reaction Ir(MeCp)(cod)* + O* → Ir(cyclo[CCH2CH2CHCHCH2CH2CH])(MeCp)* + OH* on Ir(111) precovered with 7.4 O per nm², 1.61 nm² cell, cod: 1,5-cyclooctadiene
functional: optB88-vdW//rev-vdW-DF2
remark: the same calculation in rev-vdW-DF2 missed its lab check on clean surfaces' barriers; it binds differently on the clean surface; the clean surface's cell may differ in width
energy of the transition state less that on the clean surface, both relative to the gas: 0.78 eV

ferroelectric Pca2_1 Hf0.5Zr0.5O2(001) film sandwiched between Mo(110) electrodes under short-circuit conditions, 8 cation planes thick, ordered alloy, bcc Mo strained to fit the film, abrupt single-domain model, polarization counted from cubic fluorite, with Sc in place of all the outermost cations and 1/2 O removed for each outermost cation at its top interface, at the top electrode
functional: LDA on r2SCAN+rVV10 geometries
remark: the same calculation in r2SCAN+rVV10 missed its lab check; includes any change in the interface's bonding
change in the electron barrier on polarization switching (pointing away from the electrode minus toward it): 1.58 eV

m-hafnia, pair made of a Ta substitutional on Hf and a Sr substitutional on Hf, charge -2, spin 1/2, about C1 symmetry, nucleus: Hf with 7 O at 2.05 to 2.23 Å, 3.4 Å from the atom with the most spin
functional: r2SCAN on HSE06 geometries
remark: hardly checked against measurements for such a metal; the isotropic part lacks core polarization
isotropic ¹⁷⁷Hf hyperfine coupling a: 18.6 MHz
axial ¹⁷⁷Hf hyperfine coupling b (A∥ = a + 2b): -0.27 MHz

tetragonal (P42/nmc) Hf0.5Zr0.5O2:Tb with Tb at a cation-site fraction of 12.5% and compensating V_O at an O-site fraction of 3.12%, 0 GPa, Hf14Zr14Tb4O62 quasirandom supercell, single configuration
functional: HSE06 on r2SCAN+rVV10 geometries
remark: not checked against measurements; the tetragonal cell is distorted, and is tetragonal only on average; nearer to cubic than to tetragonal; 4f levels left out
highest filled level relative to the polar Pca21 phase's (aligned at the anions): -0.01 eV
lowest empty level relative to the polar Pca21 phase's (aligned at the anions): 0.29 eV

an O vacancy holding one H in amorphous In-Ga-Sn oxide (In:Ga:Sn = 4:1:1), mean over sites
functional: r2SCAN + transition-state theory
remark: a learned potential made the glass; not checked against measurements; in r2SCAN it would probably ionise first at some sites
log10 of the lowest-barrier hop's rate per second (charge +1, H moves among the metals, at 100 °C): -11.1
log10 of the lowest-barrier hop's rate per second (charge +1, H moves among the metals, at 250 °C): -4.1
log10 of the lowest-barrier hop's rate per second (charge +1, H moves among the metals, at 400 °C): -0.3

Si (silicon), pair made of the Cu interstitial and Sn on a lattice site, charge 0, spin 1/2, about C2v symmetry, nucleus: Si with 4 Si at 2.36 to 2.38 Å and 1 Cu at 2.77 Å, 2.77 Å from the atom with the most spin
functional: PBEsol on HSE06 geometries
remark: probably depends on the cell's size; the isotropic part lacks core polarization
isotropic ²⁹Si hyperfine coupling a: -26.8 MHz
axial ²⁹Si hyperfine coupling b (A∥ = a + 2b): -0.10 MHz

single Al atom adsorbed on Cu(110) at a biaxial strain of −1.5%
functional: r2SCAN+rVV10
remark: not checked against measurements
hopping diffusion barrier in the easiest direction: 0.246 eV
hopping diffusion barrier in the second easiest direction: 1.171 eV
barrier for exchange with a surface atom: 0.217 eV

amorphous Ga-Zn oxide (Ga:Zn = 1:5), O atom (bonded to 4 Zn; 3.92 Å from the defect) at interstitial H (charge -1; as a hydroxyl; nearest metals Zn at 2.5 Å, Zn at 2.5 Å, Zn at 3.3 Å, Zn at 3.4 Å and Zn at 3.6 Å)
functional: LAK on r2SCAN geometries
remark: such values missed their lab check; a learned potential made the glass; it may ionize in a larger cell; metals trap two of the electrons, and in HSE06 such forms are almost never as stable as charge +1
quadrupole coupling C_Q of ¹⁷O: 1.69 MHz

non-crystalline In–Ga–Zn oxide with [In]:[Ga]:[Zn] = 1:2:1, Zn atom (bonded to 4 O; 3.65 Å from the defect) at an O vacancy (charge +2; the missing O was bonded to 2 Ga and 1 Zn; nearest metals Zn at 2.1 Å, Ga at 2.3 Å, Ga at 2.9 Å, Ga at 3.0 Å and Zn at 3.7 Å)
functional: HSE06 on r2SCAN geometries
remark: such values missed their lab check; a learned potential made the glass
quadrupole coupling C_Q of ⁶⁷Zn: -24.4 MHz

amorphous GaZnO_x (Ga/Zn = 1/1), O atom (neighbours Ga at 1.87 Å (which has 3 O), Zn at 1.91 Å (4 O), Zn at 1.96 Å (4 O); 2.74 Å from the defect) at an O vacancy holding one H (charge -1; as H on metal; the missing O was bonded to 2 Ga and 1 Zn; nearest metals Zn at 1.7 Å, Ga at 1.7 Å, Ga at 2.1 Å, Zn at 3.4 Å and Ga at 3.5 Å)
functional: HSE06 on r2SCAN geometries
remark: such values missed their lab check; a learned potential made the glass; metals trap two of the electrons
quadrupole coupling C_Q of ¹⁷O: 5.04 MHz
field-gradient asymmetry η: 0.41

bare Al(111), ordered monolayer of the carboxylic acid C12H22O2 (R-COOH → RCOO* + ½ H2, R = undec-10-enyl), 4.15 molecules per nm², 2 per cell
functional: rev-vdW-DF2
number of gauche bonds in the tails: 0 per cell
mean number of bonds to the surface: 2 per molecule
mean bond length from the molecule's O to the surface's Al: 1.93 Å

cleavage of the Ge-H bond of GeH2(SiH3)-H (a cluster model of SiGe) by F⁻ with NH4⁺ in aqueous solution, microsolvated by 3 additional H2O, c(preassociated etchant) = 1 mol/L, direct path without an adduct
functional: ωB97M-V/C-PCM//B3LYP-D4
remark: this method missed its lab check; the change with temperature is unreliable; ωB97M-V's barriers for Ge and SiGe are far above those from measured etch rates
log10 of the Eyring rate per bond in s⁻¹ (80 °C, 1 mol/L of preassociated etchant): -10.1

amorphous In-Ga-Zn oxide (In:Ga:Zn = 3:1:1), H atom (neighbours Zn at 1.67 Å (which has 3 O), Zn at 2.00 Å (4 O); nearest O at 2.68 and 2.69 Å) at an O vacancy holding one H (charge 0; as H on metal; the missing O was bonded to 1 In and 3 Zn; nearest metals Zn at 2.0 Å, Zn at 2.0 Å, In at 2.2 Å, Zn at 2.8 Å and In at 3.0 Å)
functional: DFT (r2SCAN)
remark: a learned potential made the glass; it may ionize in a larger cell; this form is never the stable one in HSE06
net s spin on the atom (in its PAW sphere): 0.024 electrons

dissociation of adsorbed Mo(CH2CHCHCH2)3 into adsorbed Mo(CH2CHCHCH2)2(CH2CHCCH2) and H on CH2CHCHCH2-precovered Mo(110) (1.7 CH2CHCHCH2 per nm²), A = 1.75 nm²
functional: optB88-vdW//rev-vdW-DF2
remark: the same calculation in rev-vdW-DF2 missed its lab check on clean surfaces' barriers; the clean surface was searched harder than the layer
energy of the transition state less that on the clean surface, both relative to the gas: 2.35 eV

encounter complex in the gas-phase protolytic reaction of SiHCl2OH with H2O yielding SiHCl(OH)2 and HCl, singlet state
functional: r2SCAN-D4//ωB97X-D3(BJ)
remark: not checked against measurements
enthalpy at 298 K relative to the separated reactants: -31.0 kJ/mol

Si-O bond cleavage in Si(C(CH3)3)(OH)2-OSiH3 by H3PO4 in aqueous solution (low-k film or silane monolayer cluster model), with 3 extra explicit water molecules and 1 M etchant, via an associative route
functional: ωB97M-V/C-PCM//B3LYP-D4
remark: this method missed its lab check; the change with temperature is unreliable
log10 of the Eyring rate per bond in s⁻¹ (80 °C, 1 mol/L of etchant): -4.3
log10 of the Eyring rate per bond in s⁻¹ (160 °C, 1 mol/L of etchant): -3.2